DFT results

Ce substituting for La in LaAgO2 (space group R-3m) (1 in 7) was studied in PET-OMat-S (machine-learned potential), where its energy of substitution equals -0.37 eV.
Within PET-OMat-S (machine-learned potential), the point defect Al_In in rhombohedral ZnScInO4 (space group R3m) (1 in 4) is found to have an energy of substitution of -2.32 eV.
Within r2SCAN, the point defect Zn_Ni in tetragonal Cu6NiPt (space group P4/mmm) (1 in 4) (remark: doubtful: it includes the strain energy of another functional's geometry) is found to have an energy of substitution of -0.62 eV.
The point defect Si_N (site 1 of 2) in hexagonal BN (space group P-6m2) (1 in 24) was studied in r²SCAN+rVV10, where its energy of substitution equals 8.73 eV.
Within PBEsol+D3, Se substituting for S in Ga2CS (space group R3m) (1 in 7) (remark: doubtful: it includes the strain energy of another functional's geometry) is found to have an energy of substitution of 0.66 eV.
The point defect Ti_Sc in hexagonal ScLa3Ge3 (space group P-6m2) (1 in 4) was studied in PET-OMat-S (machine-learned potential), where its energy of substitution equals 0.61 eV.
Cu substituting for Ca in rock-salt CaSe (space group Fm-3m) (1 in 16) was studied in PBEsol, where its energy of substitution equals 5.44 eV.
Within LAK, Au substituting for Co in B20 CoSi (space group P213) (1 in 16) (remark: doubtful: it includes the strain energy of another functional's geometry) is found to have an energy of substitution of 2.90 eV.